{"compound": "sodium vanadium chloride Na3VCl6", "space_group": "P2_1/c", "method": "r2SCAN+U", "formation energy [eV/atom]": -1.8}
{"compound": "Ta2TeSe3", "space_group": "P63mc", "method": "optB86b-vdW", "formation energy [eV/atom]": -0.7}
{"compound": "potassium chromium chloride K2CrCl4", "space_group": "I4/mmm", "observed": "K2CrCl4 (phase not stated): formation enthalpy = -303.6 kcal/mol", "method": "r2SCAN meta-GGA", "formation energy [eV/atom]": -1.9}
{"compound": "Na6MgF8", "space_group": "Fm-3m", "method": "r2SCAN meta-GGA", "formation energy [eV/atom]": -3.1}